Computed values

crystal & space group & functional & theoretical bandgap [eV] \\
\hline
ordered MnAl1.5Ga1.5 & C222, orthorhombic & HSE06 hybrid DFT & 0.00 \\